Simulation summary

YNiZn3 (space group P21/m), (010) surface, 8.0 Å film by HSE06 → vacuum work function 3.7 eV
hexagonal AuC2Nb4Si(11-20) (space group P-6m2), 6.3 Å film by HSEsol → vacuum work function 3.8 eV